Computed values

| compound | case | functional | mean Sr charge state from Bader partitioning, positive for electron loss [e] | mean Hf charge state from Bader partitioning, positive for electron loss [e] | mean Zr charge state from Bader partitioning, positive for electron loss [e] | mean O charge state from Bader partitioning, positive for electron loss [e] |
|---|---|---|---|---|---|---|
| vacancy-compensated Sr-doped Hf0.5Zr0.5O2 (monoclinic, P21/c) with 6.25% Sr on cation sites and 3.12% vacancies on O sites | Hf15Zr15Sr2O62 SQS supercell, one configuration, matched to the polar phase's (001) plane at +2% biaxial strain, own lowest-energy orientation | r²SCAN+rVV10 | 1.60 | 2.71 | 2.67 | -1.35 |